Simulation summary

Within r2SCAN+rVV10 with HSE06 band edges, the point defect As_Se in α-arsenic triselenide (site 4e at 0.13 0.62 0.6) (remark: further charges may be stable) is found to have a PL FWHM (300 K, electron capture, initial charge 0) of 0.28 eV. The point defect N_O in sodium gallate (Pna21) (site 4a at 0.11 0.16 0.44, in the growth that favours it most) was studied in r2SCAN with HSE06 band edges, where its formation energy at the VBM for charge state +1 equals 0.95 eV, its formation energy at the VBM for charge state 0 equals 2.06 eV and its formation energy at the VBM for charge state -1 equals 5.16 eV.